Simulation summary

Within DFT-PBEsol, t-ZrO2:Ba (P42/nmc) with 3.12% Ba on the cation sublattice and 1.56% charge-compensating V_O on the O sublattice (polar-phase (111) in-plane lattice, ε∥ = +3%, this phase in its lowest-energy epitaxial orientation, single quasirandom Zr31BaO63 supercell) (remark: not checked against measurements; the tetragonal cell is distorted, and is tetragonal only on average) is found to have a mean high-frequency relative permittivity of 5.38.
Within r2SCAN+rVV10, tetragonal (P42/nmc) ZrO2 doped with Si on 3.12% of the cation sites, plus uncompensated vacancies on 1.56% of the O sites (0 GPa, Zr31SiO63 quasirandom supercell, single configuration) (remark: not checked against measurements) is found to have a mean high-frequency relative permittivity of 5.26.
lanthanum and tungsten co-doped ZrO2, monoclinic P21/c polymorph, 6.25% and 3.12% of cation sites respectively (0 GPa, Zr29La2WO64 quasirandom supercell, single configuration) was studied in hybrid DFT (HSE06) (remark: not checked against measurements), where its mean high-frequency relative permittivity equals 4.51.
Within DFT-PBEsol, t-ZrO2:La (P42/nmc) with 12.5% La on the cation sublattice and 3.12% charge-compensating V_O on the O sublattice (polar-phase (001) in-plane lattice, ε∥ = 0%, this phase in its lowest-energy epitaxial orientation, single quasirandom Zr28La4O62 supercell) (remark: not checked against measurements; the tetragonal cell is distorted, and is tetragonal only on average) is found to have a mean high-frequency relative permittivity of 5.44.
Within DFT (r2SCAN), tetragonal (P42/nmc) Hf0.5Zr0.5O2 with B on 6.25% of the cation sites and compensating vacancies on 1.56% of the O sites (stress-free, one quasi-random Hf15Zr15B2O63 cell) (remark: not checked against measurements; the tetragonal cell is distorted, and is tetragonal only on average) is found to have a mean high-frequency relative permittivity of 4.74.
t-HfO2:Ga (P42/nmc) with 18.8% Ga on the cation sublattice and 4.69% charge-compensating V_O on the O sublattice (0 GPa, Hf26Ga6O61 quasirandom supercell, single configuration) was studied in DFT-PBEsol (remark: not checked against measurements; the tetragonal cell is distorted, and is tetragonal only on average), where its mean high-frequency relative permittivity equals 4.90.
polar o-HfO2 with 6.25% of the cations replaced by Y and 1.56% of the O sites left vacant as compensation (0 GPa, Hf30Y2O63 quasirandom supercell, single configuration) was studied in DFT (LDA) (remark: not checked against measurements), where its mean high-frequency relative permittivity equals 5.09.
Within DFT (LDA), monoclinic (P21/c) HfO2 with Si on 3.12% of the cation sites and Ti on 3.12% of the cation sites (stress-free, one quasi-random Hf30SiTiO64 cell) (remark: not checked against measurements) is found to have a mean high-frequency relative permittivity of 5.02.
t-ZrO2:Nd (P42/nmc) with 6.25% Nd on the cation sublattice and 1.56% charge-compensating V_O on the O sublattice (polar-phase (111) in-plane lattice, ε∥ = 0%, this phase in its lowest-energy epitaxial orientation, single quasirandom Zr30Nd2O63 supercell) was studied in r2SCAN+rVV10 (remark: not checked against measurements; the tetragonal cell is distorted, and is tetragonal only on average), where its mean high-frequency relative permittivity equals 5.03.
Within hybrid DFT (HSE06), t-Hf0.25Zr0.75O2:Sr (P42/nmc) with 3.12% Sr on the cation sublattice and 1.56% charge-compensating V_O on the O sublattice (0 GPa, Zr24Hf7SrO63 quasirandom supercell, single configuration) (remark: not checked against measurements; the tetragonal cell is distorted, and is tetragonal only on average) is found to have a mean high-frequency relative permittivity of 4.59.
cerium-doped tetragonal-phase Hf0.5Zr0.5O2 (P42/nmc), doping level 6.25% of cation sites (polar-phase (001) in-plane lattice, ε∥ = -2%, this phase in its lowest-energy epitaxial orientation, single quasirandom Hf15Zr15Ce2O64 supercell) was studied in DFT (r2SCAN) (remark: not checked against measurements), where its mean high-frequency relative permittivity equals 5.07.
P21/c Hf0.5Zr0.5O2 with 6.25% of the cations replaced by Ga, charge-balanced by O vacancies at 1.56% site concentration (0 GPa, Hf15Zr15Ga2O63 quasirandom supercell, single configuration) was studied in DFT (LDA) (remark: not checked against measurements), where its mean high-frequency relative permittivity equals 5.08.